Simulation summary

rev-vdW-DF2 run on ordered Sn0.5Ge2.5C (P3m1) finished: density of electronic states g(E) within roughly 0.4 eV on either side of the Fermi level = 0.180 states/eV per atom
rev-vdW-DF2 run on Mn2SbCl (P4mm) (remark: doubtful) finished: density of electronic states g(E) within roughly 0.4 eV on either side of the Fermi level = 0.507 states/eV per atom
RPBE run on Ti2CoNi3Si6 (Amm2) finished: density of electronic states g(E) within roughly 0.4 eV on either side of the Fermi level = 0.335 states/eV per atom
PBEsol run on WMoAl10 (P312), +4.5% shear strain between [11-20] and [1-100] finished: density of electronic states g(E) within roughly 0.4 eV on either side of the Fermi level = 0.198 states/eV per atom, shear stress τ = 4.117 GPa
PBE run on W2MoReS8 (P3m1), P = 8 GPa finished: density of electronic states g(E) within roughly 0.4 eV on either side of the Fermi level = 0.231 states/eV per atom
PBE run on La2LuAl3Se9 (Cmmm), at 6 GPa (remark: doubtful) finished: density of electronic states g(E) within roughly 0.4 eV on either side of the Fermi level = 0.142 states/eV per atom
r2SCAN run on Ti2Sn2S5Se3 (Pm) finished: density of electronic states g(E) within roughly 0.4 eV on either side of the Fermi level = 0.200 states/eV per atom
LDA run on Ta3V3B8 (Cm), -3.6% biaxial strain parallel to (001) finished: density of electronic states g(E) within roughly 0.4 eV on either side of the Fermi level = 0.357 states/eV per atom
r²SCAN+SOC run on TaSiC2 (P3m1), +0.5% biaxial strain parallel to (0001) (remark: doubtful) finished: density of electronic states g(E) within roughly 0.4 eV on either side of the Fermi level = 0.171 states/eV per atom
LDA run on orthorhombic FeSe (Cmme), +0.75% biaxial strain in the (001) plane finished: density of electronic states g(E) within roughly 0.4 eV on either side of the Fermi level = 0.729 states/eV per atom, largest atomic spin magnetic moment = 1.685 Bohr magnetons
PBEsol run on WAl4 (Cm) finished: density of electronic states g(E) within roughly 0.4 eV on either side of the Fermi level = 0.282 states/eV per atom
r²SCAN+rVV10 run on RhNiCuAl3 (Cmcm) finished: density of electronic states g(E) within roughly 0.4 eV on either side of the Fermi level = 0.359 states/eV per atom
RPBE run on Co4Ni4Ge3Si5 (Pm) finished: density of electronic states g(E) within roughly 0.4 eV on either side of the Fermi level = 0.383 states/eV per atom
PBE run on ZrPtPd2Ge2 (P2/m) finished: density of electronic states g(E) within roughly 0.4 eV on either side of the Fermi level = 0.594 states/eV per atom
vdW-DF-C09 run on TaWMo2N4 (P3m1), +1% uniaxial strain along [0001], other dimensions held finished: density of electronic states g(E) within roughly 0.4 eV on either side of the Fermi level = 0.417 states/eV per atom
r2SCAN run on ordered W0.25Mo0.75N (P3m1), +1.6% biaxial strain parallel to (0001) finished: density of electronic states g(E) within roughly 0.4 eV on either side of the Fermi level = 0.366 states/eV per atom
PBEsol run on Co2SiO4 (Fd-3m), +1.6% biaxial strain parallel to (110) finished: density of electronic states g(E) within roughly 0.4 eV on either side of the Fermi level = 0.559 states/eV per atom, degree of spin polarisation around EF = -99.33 %, largest atomic spin magnetic moment = 2.540 Bohr magnetons, elastic strain energy = 4.907 meV per atom, half-trace of the in-plane stress tensor (compression negative) = 5.231 GPa [measured: unstrained Co2SiO4 (olivine, Pnma): ordered moment = 3.86 μB (single crystal, for Co, 2.5 K, Co1 site (0,0,0), total moment, single-crystal neutron diffraction)]
r2SCAN run on Hf3ZrTi2N6 (P-1), -0.8% biaxial strain parallel to (001) finished: density of electronic states g(E) within roughly 0.4 eV on either side of the Fermi level = 0.356 states/eV per atom, elastic strain energy = 2.232 meV per atom, half-trace of the in-plane stress tensor (compression negative) = -4.105 GPa
r2SCAN run on Ta3WS8 (Cmmm) finished: density of electronic states g(E) within roughly 0.4 eV on either side of the Fermi level = 0.507 states/eV per atom
PBEsol run on rocksalt InSb (Fm-3m) finished: density of electronic states g(E) within roughly 0.4 eV on either side of the Fermi level = 0.584 states/eV per atom, E − EWZ = 73.70 meV per atom
LDA run on Zr4Cr3N7 (C2/m), ε_[100] = -1%, uniaxial finished: density of electronic states g(E) within roughly 0.4 eV on either side of the Fermi level = 0.341 states/eV per atom, degree of spin polarisation around EF = 4.89 %, largest atomic spin magnetic moment = 2.798 Bohr magnetons
r2SCAN run on CrTi5ZrN7 (I4mm), strained +2.4% in shear between [001] and [100] finished: density of electronic states g(E) within roughly 0.4 eV on either side of the Fermi level = 0.395 states/eV per atom, degree of spin polarisation around EF = 1.25 %, largest atomic spin magnetic moment = 2.255 Bohr magnetons
PBE run on InCuO (Cmme) finished: density of electronic states g(E) within roughly 0.4 eV on either side of the Fermi level = 0.168 states/eV per atom
PBEsol run on WMo2SnSe8 (P-6m2), on the lattice of WMo2VSe8 finished: density of electronic states g(E) within roughly 0.4 eV on either side of the Fermi level = 0.192 states/eV per atom